DFT results

| compound | symmetry | functional | remark | energy relative to the R-3 structure [meV/atom] |
|---|---|---|---|---|
| BiLuBa₂O₆ | C2/m, no. 12 | DFT-LDA | doubtful: it includes the strain energy of another functional's geometry | 0.01 |